crystal; space group; case; functional; result
Mn3CuZn4; Im-3m, no. 229; biaxially strained by -3% in the (111) plane, cell otherwise fixed; DFT (PBE); "mean nearest-neighbour (NN) spacing 2.532 Å; shortest Zn–neighbor distance in the first coordination shell 2.532 Å; longest Zn bond length in the first coordination shell 2.602 Å"
Ba3HfZr2O9; Cmmm, no. 65; -; SevenNet-0 (machine-learned potential); lowest Γ-point phonon frequency excluding acoustic modes (imaginary reported as negative) 69.42 cm⁻¹
SnPt3S8; -; two-dimensional structure; DFT (PBEsol); calculated VBM–CBM gap 1.27 eV
Sc2BN3; P-3m1, no. 164; -; DFT (LDA); V/N 9.0 Å^3/atom